Calculated properties

Calculations on a Ge dangling bond back-bonded to three Ge atoms near the GeO2/Ge(110) interface (0.9 Å into the Ge from interface 1, total charge 0, reaction: Ge• + H2 → Ge-H + H) with LC-ωPBE (remark: one path at one site in one model; the released atom ends up bonded, not free; may include a change elsewhere in the stack; not checked against measurements) yield an energy of the reaction-path starting point relative to the neutral dangling bond and H2 at infinite separation of 0.09 eV, a transition-state energy, E_TS, with the bare neutral dangling bond and H2 in the gas phase as the energy zero of 1.50 eV and an energy of the final state with respect to the neutral dangling bond plus free H2 of -0.04 eV.